{"compound": "wurtzite AlN", "space_group": "P6_3mc, hexagonal", "system": "substitutional Zr impurity at the Al site next to a substitutional Ca impurity at the Al site, in its lowest form at each charge", "method": "r2SCAN", "remark": "not checked against measurements", "relaxation volume in charge state 0 [Å3]": 20.6, "biaxial strain coefficient of the formation energy, (001) plane, tensile strain positive, charge state q = 0 [meV/%]": -518, "dE_f/dε (uniaxial stress ∥ [100], tensile ε > 0, q = 0) [meV/%]": -185}
{"compound": "monoclinic HfO2", "system": "Li interstitial next to a substitutional Mg impurity at the Hf site, in its lowest form at each charge", "method": "HSE06", "remark": "not checked against measurements", "V_rel (q = -1, EF = VBM) [Å3]": 1.7, "trace of the relaxation volume tensor for q = -1, EF at the CBM [Å3]": 1.7, "linear strain dependence of the formation energy under in-plane biaxial tension on (001), defect charge -1, Fermi level pinned at the valence band edge [meV/%]": -28, "dE_f/dε (uniaxial stress ∥ [100], tensile ε > 0, q = -1, EF = E_VBM) [meV/%]": -58}
{"compound": "cubic Y2O3", "system": "In interstitial, in the lowest form on its migration path", "method": "PBEsol", "remark": "not checked against measurements", "V_rel (q = +3, EF = VBM) [Å3]": 11.9, "trace of the relaxation volume tensor for q = +3, EF at the CBM [Å3]": 24.1}
{"compound": "rutile GeO2", "space_group": "P4_2/mnm, tetragonal", "system": "O monovacancy next to a substitutional Ga impurity at the Ge site, in its lowest form at each charge", "method": "r2SCAN", "remark": "not checked against measurements", "V_rel (q = +1, EF = VBM) [Å3]": 3.8, "trace of the relaxation volume tensor for q = +1, EF at the CBM [Å3]": 12.0, "linear strain dependence of the formation energy under in-plane biaxial tension on (001), defect charge +1, Fermi level pinned at the valence band edge [meV/%]": -53, "dE_f/dε (uniaxial stress ∥ [100], tensile ε > 0, q = +1, EF = E_VBM) [meV/%]": -14}
{"compound": "diamond (C)", "system": "substitutional N next to substitutional Al, in its lowest form at each charge", "method": "r2SCAN", "V_rel (q = -1, EF = VBM) [Å3]": 11.5, "trace of the relaxation volume tensor for q = -1, EF at the CBM [Å3]": 10.7, "(dE_f/dε_∥)_min over orientations, (001) biaxial strain, tension positive, q = -1, EF = E_VBM [meV/%]": -638, "max. slope of formation energy vs. (001) biaxial tensile strain across orientational variants of the defect, q = -1, EF = VBM [meV/%]": -464, "strain sensitivity of the defect formation energy under [110] uniaxial tensile stress, signed minimum over orientations (q = -1, Fermi level at VBM) [meV/%]": -394, "upper limit over orientations of the formation energy vs. tensile strain slope, uniaxial stress along [110], charge -1, Fermi energy at the valence band edge [meV/%]": -215}
{"compound": "4H-SiC", "system": "Si monovacancy next to a substitutional As impurity at the Si site, in its lowest form at each charge", "method": "DD-r²SCAN", "remark": "not checked against measurements", "V_rel (q = -2, EF = VBM) [Å3]": 5.9, "trace of the relaxation volume tensor for q = -2, EF at the CBM [Å3]": 4.9, "linear strain dependence of the formation energy under in-plane biaxial tension on (001), defect charge -2, Fermi level pinned at the valence band edge [meV/%]": -81, "strain sensitivity of the defect formation energy under [100] uniaxial tensile stress, signed minimum over orientations (q = -2, Fermi level at VBM) [meV/%]": -62, "upper limit over orientations of the formation energy vs. tensile strain slope, uniaxial stress along [100], charge -2, Fermi energy at the valence band edge [meV/%]": -15}
{"compound": "alpha-quartz SiO2", "system": "substitutional Hf impurity at the Si site next to a substitutional Hf impurity at the Si site, in its lowest form at each charge", "method": "DD-r²SCAN", "remark": "depends on the cell's size; not checked against measurements", "V_rel (q = +1, EF = VBM) [Å3]": 19.7, "trace of the relaxation volume tensor for q = +1, EF at the CBM [Å3]": 40.4}
{"compound": "NiSi2", "space_group": "Fm-3m, cubic", "system": "F bound to the Si vacancy, F next to 1 Si and 1 Ni", "method": "r2SCAN", "remark": "rough, from a coarse k-mesh", "relaxation volume [Å3]": -0.1}
{"compound": "rocksalt TaC", "system": "substitutional Ni impurity at the Ta site", "method": "PBEsol", "remark": "not checked against measurements", "relaxation volume [Å3]": -0.6, "formation energy sensitivity to equibiaxial tensile strain in the (001) plane, ∂E_form/∂ε [meV/%]": 23, "∂E_form/∂ε for [100] uniaxial loading with free lateral relaxation, tensile strain positive [meV/%]": 10}
{"compound": "zincblende InP", "space_group": "F-43m, cubic", "system": "In monovacancy next to a substitutional Se impurity at the P site, in its lowest form at each charge", "method": "DD-r²SCAN", "V_rel (q = -2, EF = VBM) [Å3]": -14.9, "trace of the relaxation volume tensor for q = -2, EF at the CBM [Å3]": -43.0, "linear strain dependence of the formation energy under in-plane biaxial tension on (001), defect charge -2, Fermi level pinned at the valence band edge [meV/%]": 60, "dE_f/dε (uniaxial stress ∥ [110], tensile ε > 0, q = -2, EF = E_VBM) [meV/%]": 30}
{"compound": "corundum (Al2O3)", "system": "substitutional Hf impurity at the Al site next to a substitutional Hf impurity at the Al site, in its lowest form at each charge", "method": "DD-r²SCAN", "remark": "not checked against measurements", "V_rel (q = -1, EF = VBM) [Å3]": 25.4, "trace of the relaxation volume tensor for q = -1, EF at the CBM [Å3]": 17.3}
{"compound": "cubic BAs", "space_group": "F-43m, cubic", "system": "substitutional vanadium impurity at the B site, in its lowest form at each charge", "method": "HSE06", "remark": "not checked against measurements", "relaxation volume in charge state 0 [Å3]": 17.9, "biaxial strain coefficient of the formation energy, (001) plane, tensile strain positive, charge state q = 0 [meV/%]": -248, "dE_f/dε (uniaxial stress ∥ [110], tensile ε > 0, q = 0) [meV/%]": -122}
{"compound": "wurtzite BeO", "space_group": "P6_3mc, hexagonal", "system": "N interstitial, in the lowest form on its migration path", "method": "PBEsol", "remark": "not checked against measurements", "V_rel (q = -1, EF = VBM) [Å3]": 14.5, "trace of the relaxation volume tensor for q = -1, EF at the CBM [Å3]": 6.8}
{"compound": "MoN", "space_group": "Pnma, orthorhombic", "system": "C bound to the N vacancy, C next to 6 Mo", "method": "r2SCAN", "remark": "rough, from a coarse k-mesh", "relaxation volume [Å3]": 1.2}
{"compound": "AuAl2", "space_group": "Fm-3m, cubic", "system": "He bound to the Au vacancy, He next to 8 Al and 5 Au", "method": "r2SCAN", "remark": "rough, from a coarse k-mesh", "relaxation volume [Å3]": -5.3}
{"compound": "rocksalt MgO", "system": "Fe interstitial, in the lowest form on its migration path", "method": "PBEsol", "remark": "a rival form or path lies close; not checked against measurements", "relaxation volume in charge state 0 [Å3]": 27.9}